Simulation summary

Within HSE06-D3(BJ)//r2SCAN+rVV10 with a ωB97M-V cluster correction, the etch step F2(g) → 2 F (together on the site's own Ge), with the surface's Ge-Ge and Ge-Ge parted, and Ge-Ge formed (the first reaction of F2 near the Ge-H end group's bond of (*Ge)(*GeH)2GeH) on hydrogen-terminated germanium (110) with one Ge-H bond per top-layer atom (1.36 nm² supercell) (remark: not checked against measurements) is found to have a reaction energy (from the separated reactants to the product) of -5.00 eV. The reaction C2H5* + H* → C2H6(g) (recombinative desorption) at two top atoms that face each other across a trough (In-C2H5 and P-H) on otherwise adsorbate-free InP(110) surface (surface cell area 1.47 nm²) was studied in r2SCAN+rVV10 (remark: not checked against measurements), where its reaction energy (to the separated products) equals -0.48 eV, its reaction energy (to the adsorbed products, before desorption) equals -0.78 eV and its desorption energy of the gaseous product equals 0.29 eV. the surface reaction CH3CH2OH(ads) → CH2CH2OH(ads) + H(ads) on Cp-covered Ir(111) (1.9 Cp nm⁻²) (1.61 nm² surface supercell) was studied in RPBE//rev-vdW-DF2 (remark: not checked against measurements; the layer has a lower arrangement that the search missed), where its reaction energy (each species adsorbed separately) equals 0.21 eV. The reaction Si-O + HBr → Si-Br + H-O of one molecule with one Si-O bond in H-free amorphous silicon oxycarbide with 9 at.% C (Si42C10O64 model) (mean value for 3 representative bonds) was studied in r2SCAN on r2SCAN+rVV10 geometries (remark: the same calculation in r2SCAN+rVV10 missed its lab check on reaction energies; the glass is a bond-switching model; at some sites the attacked bond doesn't fully break), where its reaction energy (from the free gas and the empty glass, negative if favourable) equals 1.67 eV.